When K2TiSb2Se6 [C2/m] is calculated with r2SCAN+rVV10, the principal component of the electric field gradient at the potassium site is -1.53 ×10²¹ V/m², the asymmetry parameter of the electric field gradient at K is 0.51, the K NQCC (absolute value) is 2.23 MHz, the highest-frequency K NQR line is 1.16 MHz, the principal component of the electric field gradient at the titanium site is -1.07 ×10²¹ V/m² and the asymmetry parameter of the electric field gradient at Ti is 0.29.
We ran r2SCAN+rVV10 on C26H24N2O6 [P-1] and found that its principal component of the electric field gradient at the nitrogen site is 4.06 ×10²¹ V/m², its asymmetry parameter of the electric field gradient at N is 0.31, its N NQCC (absolute value) is 2.01 MHz and its highest-frequency N NQR line is 1.66 MHz.
We ran DFT-r2SCAN on Mg4IrPdSi2 [P-6m2] and found that its principal component of the electric field gradient at the palladium site is 6.50 ×10²¹ V/m², its asymmetry parameter of the electric field gradient at Pd is 0.00, its Pd NQCC (absolute value) is 104 MHz and its highest-frequency Pd NQR line is 31.1 MHz.
We ran r2SCAN+rVV10 on C36H24N6O8S4Zn2 [P-1] and found that its principal component of the electric field gradient at the zinc site is 3.26 ×10²¹ V/m², its asymmetry parameter of the electric field gradient at Zn is 0.43, its Zn NQCC (absolute value) is 9.63 MHz and its highest-frequency Zn NQR line is 2.79 MHz.
We ran DFT-r2SCAN on MnFe5Ni6 [Cmmm] and found that its principal component of the electric field gradient at the manganese site is 0.25 ×10²¹ V/m², its asymmetry parameter of the electric field gradient at Mn is 0.84, its Mn NQCC (absolute value) is 2.03 MHz and its highest-frequency Mn NQR line is 0.550 MHz.
When Sr2Rh2Zn15 [R-3m] is calculated with DFT-r2SCAN, the principal component of the electric field gradient at the strontium site is -0.84 ×10²¹ V/m², the asymmetry parameter of the electric field gradient at Sr is 0.00, the Sr NQCC (absolute value) is 6.22 MHz and the highest-frequency Sr NQR line is 1.04 MHz.
When stannous sulfide [Cmc21] is calculated with r2SCAN+rVV10, the principal component of the electric field gradient at the tin site is -14.9 ×10²¹ V/m², the asymmetry parameter of the electric field gradient at Sn is 0.06, the principal component of the electric field gradient at the sulfur site is -4.20 ×10²¹ V/m², the asymmetry parameter of the electric field gradient at S is 0.14, the S NQCC (absolute value) is 7.05 MHz and the highest-frequency S NQR line is 3.54 MHz.
We ran DFT-r2SCAN on Sc3MgRh4 [R-3m] and found that its principal component of the electric field gradient at the magnesium site is -0.03 ×10²¹ V/m².
When C12H14F3NO4SSn [P-1] is calculated with r2SCAN+rVV10, the principal component of the electric field gradient at the sulfur site is -2.56 ×10²¹ V/m², the asymmetry parameter of the electric field gradient at S is 0.58, the S NQCC (absolute value) is 4.30 MHz and the highest-frequency S NQR line is 2.27 MHz.
When CaPdP2O7 [Imma] is calculated with DFT-r2SCAN, the principal component of the electric field gradient at the calcium site is -4.07 ×10²¹ V/m², the asymmetry parameter of the electric field gradient at Ca is 0.23, the Ca NQCC (absolute value) is 4.02 MHz, the highest-frequency Ca NQR line is 0.857 MHz, the principal component of the electric field gradient at the phosphorus site is 4.94 ×10²¹ V/m² and the asymmetry parameter of the electric field gradient at P is 0.69.
We ran r2SCAN+U on MgNi2O3 [P-3m1] and found that its principal component of the electric field gradient at the magnesium site is 0.152 ×10²¹ V/m², its asymmetry parameter of the electric field gradient at Mg is 0.00, its Mg NQCC (absolute value) is 0.729 MHz, its highest-frequency Mg NQR line is 0.219 MHz, its principal component of the electric field gradient at the nickel site is 0.063 ×10²¹ V/m² and its asymmetry parameter of the electric field gradient at Ni is 0.00.
When C2H8Cl6CuNZr [P21/c] is calculated with r2SCAN+rVV10, the principal component of the electric field gradient at the nitrogen site is 1.34 ×10²¹ V/m², the asymmetry parameter of the electric field gradient at N is 0.95, the N NQCC (absolute value) is 0.662 MHz, the highest-frequency N NQR line is 0.654 MHz, the principal component of the electric field gradient at the copper site is -2.02 ×10²¹ V/m² and the asymmetry parameter of the electric field gradient at Cu is 0.77.
When Pt2InAl [P63/mmc] is calculated with DFT-r2SCAN, the principal component of the electric field gradient at the indium site is 3.94 ×10²¹ V/m², the asymmetry parameter of the electric field gradient at In is 0.00, the In NQCC (absolute value) is 73.6 MHz, the highest-frequency In NQR line is 12.3 MHz, the principal component of the electric field gradient at the aluminum site is 4.07 ×10²¹ V/m² and the asymmetry parameter of the electric field gradient at Al is 0.00.
When NaBaTaS4 [P21/c] is calculated with r2SCAN+rVV10, the principal component of the electric field gradient at the sodium site is 0.66 ×10²¹ V/m², the asymmetry parameter of the electric field gradient at Na is 0.34, the Na NQCC (absolute value) is 1.65 MHz, the highest-frequency Na NQR line is 0.840 MHz, the principal component of the electric field gradient at the barium site is -5.54 ×10²¹ V/m² and the asymmetry parameter of the electric field gradient at Ba is 0.61.
We ran DFT-r2SCAN on Ti3TaN4 [Pm-3m] and found that its principal component of the electric field gradient at the titanium site is -0.34 ×10²¹ V/m², its asymmetry parameter of the electric field gradient at Ti is 0.00, its Ti NQCC (absolute value) is 2.05 MHz, its highest-frequency Ti NQR line is 0.440 MHz and its principal component of the electric field gradient at the tantalum site is 0.00 ×10²¹ V/m².
When AgIrAsO6 [P-31c] is calculated with DFT-r2SCAN, the principal component of the electric field gradient at the silver site is 1.84 ×10²¹ V/m², the asymmetry parameter of the electric field gradient at Ag is 0.63, the principal component of the electric field gradient at the arsenic site is 2.55 ×10²¹ V/m², the asymmetry parameter of the electric field gradient at As is 0.06, the As NQCC (absolute value) is 19.2 MHz and the highest-frequency As NQR line is 9.60 MHz.
We ran DFT-r2SCAN on Rh2ZnSi [P4/mmm] and found that its principal component of the electric field gradient at the rhodium site is 1.70 ×10²¹ V/m², its asymmetry parameter of the electric field gradient at Rh is 0.00, its principal component of the electric field gradient at the zinc site is 0.57 ×10²¹ V/m², its asymmetry parameter of the electric field gradient at Zn is 0.00, its Zn NQCC (absolute value) is 1.67 MHz and its highest-frequency Zn NQR line is 0.501 MHz.
We ran r2SCAN+U+rVV10 on nickel(II) tetrachloroaluminate [C2/c] and found that its principal component of the electric field gradient at the nickel site is -1.17 ×10²¹ V/m², its asymmetry parameter of the electric field gradient at Ni is 0.08, its Ni NQCC (absolute value) is 4.60 MHz, its highest-frequency Ni NQR line is 2.30 MHz, its principal component of the electric field gradient at the aluminum site is -1.75 ×10²¹ V/m² and its asymmetry parameter of the electric field gradient at Al is 0.60.
When YSc2Mg9 [R-3m] is calculated with DFT-r2SCAN, the principal component of the electric field gradient at the yttrium site is 0.21 ×10²¹ V/m², the asymmetry parameter of the electric field gradient at Y is 0.00, the principal component of the electric field gradient at the scandium site is 0.79 ×10²¹ V/m², the asymmetry parameter of the electric field gradient at Sc is 0.00, the Sc NQCC (absolute value) is 4.19 MHz and the highest-frequency Sc NQR line is 0.897 MHz.
When YCuSnSe3 [P21/m] is calculated with r2SCAN+rVV10, the principal component of the electric field gradient at the tin site is 2.84 ×10²¹ V/m² and the asymmetry parameter of the electric field gradient at Sn is 0.95.
When Zr4AsP2 [Cmcm] is calculated with DFT-r2SCAN, the principal component of the electric field gradient at the arsenic site is 9.70 ×10²¹ V/m², the asymmetry parameter of the electric field gradient at As is 0.43, the As NQCC (absolute value) is 72.9 MHz, the highest-frequency As NQR line is 37.6 MHz, the principal component of the electric field gradient at the phosphorus site is -1.70 ×10²¹ V/m² and the asymmetry parameter of the electric field gradient at P is 0.28.
When LaNiAgGe2 [I-4m2] is calculated with DFT-r2SCAN, the principal component of the electric field gradient at the lanthanum site is 1.66 ×10²¹ V/m², the asymmetry parameter of the electric field gradient at La is 0.00, the La NQCC (absolute value) is 8.25 MHz, the highest-frequency La NQR line is 1.77 MHz, the principal component of the electric field gradient at the nickel site is 0.52 ×10²¹ V/m² and the asymmetry parameter of the electric field gradient at Ni is 0.00.
When Ni4Rh2Zn [C2/m] is calculated with DFT-r2SCAN, the principal component of the electric field gradient at the rhodium site is -2.72 ×10²¹ V/m², the asymmetry parameter of the electric field gradient at Rh is 0.45, the principal component of the electric field gradient at the zinc site is 2.65 ×10²¹ V/m², the asymmetry parameter of the electric field gradient at Zn is 0.19, the Zn NQCC (absolute value) is 7.81 MHz and the highest-frequency Zn NQR line is 2.33 MHz.
When Li2CuRhF8 [Cmmm] is calculated with r2SCAN+U, the principal component of the electric field gradient at the lithium site is 0.058 ×10²¹ V/m², the asymmetry parameter of the electric field gradient at Li is 0.40, the Li NQCC (absolute value) is 0.056 MHz, the highest-frequency Li NQR line is 0.029 MHz, the principal component of the electric field gradient at the copper site is 20.9 ×10²¹ V/m² and the asymmetry parameter of the electric field gradient at Cu is 0.24.